formula & space group & system & theory & remark & result \\
\hline
a free-standing (100) film of 6 cation layers cut from antipolar orthorhombic (Pbca) ZrO2 & - & indexed on a 10.1 × 5.3 × 5.1 Å cell, with 2 × (O replaced by NH) on each face per 27 Å² cell & LDA on r2SCAN+rVV10 geometries & not checked against measurements; sensitive to the arrangement of H & abs. face-to-face vacuum-level offset 0.00 eV \\
polar Pca2₁ phase of HfO$_{2}$ with 12.5 cat.% Y and compensating vacancies on 3.12% of O sites & - & (111)-oriented film at 0% biaxial strain, single Hf$_{28}$Y$_{4}$O$_{62}$ special quasirandom structure & r2SCAN+rVV10 & - & V per cation 33.92 Å3; average anion off-centering along the polar direction, relative to the fluorite sites 0.240 Å; in-plane film stress, averaged over the two in-plane directions (tensile > 0) 0.5 GPa \\
monoclinic HfO$_{2}$ & #14 & Hf-site B (B$_{\mathrm{Hf}}$), charge state -1, off-site B (interstitial–vacancy-like), free-carrier scattering neglected, defect concentration 1×10²⁰ cm⁻³, directionally averaged & PBEsol (partly with r2SCAN force constants) + T-matrix and Boltzmann transport & the same calculation in r2SCAN missed its lab check on dopants that give free carriers; the defect's scattering is probably a little low; the host's anharmonic force constants fit less well than usual & lattice thermal conductivity at 300 K with defect scattering from force-constant changes only 9.28 W m-1 K-1 \\
reaction MoH2Cp2* → MoHCp2* + H* on Mo(110) precovered with 11.4 H per nm² & - & surface cell area 1.75 nm² & RPBE//rev-vdW-DF2 & the clean surface's value is doubtful & coverage-induced shift of the transition-state energy from its clean-surface value, both relative to the gas phase 1.35 eV \\